Simulation summary

We ran r²SCAN on ordered Hg0.5Cd0.5O [C2/m] and found that its 5d-projected electron count per Hg site in the occupied bands is 9.6, its VBM-referenced center of mass of the occupied Hg 5d partial DOS is -6.65 eV, its 4d-projected electron count per Cd site in the occupied bands is 9.9, its VBM-referenced center of mass of the occupied Cd 4d partial DOS is -6.34 eV, its 2p-projected electron count per O site in the occupied bands is 5.2 and its VBM-referenced center of mass of the occupied O 2p partial DOS is -2.46 eV.
When Cl6CoMnTl2 [P-1] is calculated with r2SCAN+U, the calculated band gap is 3.0 eV.